DFT results

When Ag2CdGeTe4 [I-4, No. 82] (temperature: 300) is calculated with r2SCAN meta-GGA, the maximum directional lattice thermal conductivity at 300 K from the Boltzmann transport equation with r2SCAN is 1.12 W m⁻¹ K⁻¹, the directionally averaged lattice thermal conductivity κl at 300 K for a monoisotopic composition (Peierls–Boltzmann equation, r2SCAN) is 1.12 W m⁻¹ K⁻¹, the 4ph scattering rate Γ_4ph normalised by the total rate for heat-carrying modes at 300 K (BTE with r2SCAN force constants) is 26.5 %, the Λ50 at 300 K (phonon BTE, r2SCAN) is 60.6 nm, the a-axis lattice thermal conductivity at 300 K (r2SCAN, phonon BTE) is 1.10 W m⁻¹ K⁻¹ and the lattice thermal conductivity along the b axis at 300 K (BTE, r2SCAN) is 1.10 W m⁻¹ K⁻¹.
We ran r2SCAN meta-GGA on N5O2Sc7 [R-3m, No. 166] and found that its bulk modulus B is 202 GPa.